Simulation summary

PBEsol predicts that a (100) slab of Fe₂B (I4/mcm) (slab thickness = 5.0 Å) has a workfunction of 3.7 eV. As measured, Fe2B (I4/mcm) has a work function of 3.3 eV.

r2SCAN+rVV10 gives the (100) surface of RhCoP (P4/nmm) (8.7 Å film) a workfunction of 5.0 eV.

PBEsol predicts that a (100) slab of Mg₄Zr₅ (I4/mmm) (slab thickness = 14.1 Å) has a workfunction of 3.4 eV.

rVV10 gives a (101̄0) slab of PtCu₂ (P3̄m1) (slab thickness = 9.2 Å) a workfunction of 5.2 eV.

mBEEF predicts that a (111) slab of UGe₃ (Pm3̄m) (slab thickness = 9.6 Å) has a workfunction of 4.2 eV.

r2SCAN+SOC gives a (0001) slab of ZrTi₆Ge₄ (R3̄m) (slab thickness = 14.0 Å) a workfunction of 4.7 eV.

r2SCAN+rVV10 gives a (100) slab of Sr₂Pd₂Al (Fdd2) (slab thickness = 7.7 Å) a workfunction of 3.0 eV.

r2SCAN+SOC predicts that a (112̄0) slab of SrIrZnSn (R3m) (slab thickness = 8.8 Å) has a workfunction of 3.8 eV.

PBEsol predicts that a (001) slab of PtAg₈ (I4/mmm) (slab thickness = 4.0 Å) (remark: doubtful) has a workfunction of 4.7 eV.

PBEsol predicts that a (110) slab of hollandite-type MnO₂ (slab thickness = 6.9 Å) (remark: not the ground state) has a workfunction of 6.7 eV. In experiments on MnO2 (β, P42/mnm), the work function is 5.38 eV (pyrolytic, high vacuum after heat treatment).

LDA predicts that a (001) slab of Nb₅Ru₆Pd (Immm) (slab thickness = 6.4 Å) has a workfunction of 4.6 eV.

SOGGA gives a sheet of MnTa₂S₆ (C2/m) (2 layers thick) a workfunction of 5.4 eV.

r²SCAN predicts that a (11-20) film of La₆Co₂Pd (~14 Å thick ({10-10} of the parent hexagonal lattice), outermost La replaced by Y) has a workfunction of 2.8 eV.

PBEsol predicts that a (110) film of TiVCoAl (film thickness ~8 Å) has a workfunction of 4.5 eV.

PBEsol+SOC gives a (001) slab of UTcC₂ (Pnma) (slab thickness = 16.4 Å) a workfunction of 4.7 eV.

PBEsol predicts that a (101) slab of WGe₂ (I4/mmm) (slab thickness = 12.3 Å) has a workfunction of 4.8 eV.

HSE06 gives a (11-20) film of BaAg₂Al (approximately 11 Å thick, indexed in the unit cell of the ordered structure) a workfunction of 3.2 eV.

HSE06 predicts that the (11-20) surface of La2Zr3Zn2 (R3m) (10.2 Å film) has a workfunction of 3.2 eV.

r²SCAN gives a (110) slab of Nb₅WMn₄ (P4/mmm) (slab thickness = 6.5 Å) a workfunction of 4.5 eV.

PBEsol gives a (001) slab of CoAgCu (C2/m) (slab thickness = 13.5 Å) a workfunction of 4.3 eV.

PBEsol gives a (101) slab of Mg₄Pd₅Bi (P4/mmm) (slab thickness = 9.5 Å) a workfunction of 3.9 eV.

r2SCAN+D3(BJ)-ATM predicts that a (0001) slab of Mg₄Zn₃ (P6₃/m) (slab thickness = 4.6 Å) (remark: doubtful) has a workfunction of 4.0 eV.

HSE06 gives a (001) film of ScTiIr (about 8 Å thick (on the ordered crystal's own axes), with La for the outermost Sc) (remark: doubtful) a workfunction of 2.5 eV.

HSE06 predicts that a (110) slab of Hf₂FeIn (P4/mmm) (slab thickness = 8.6 Å) has a workfunction of 4.3 eV.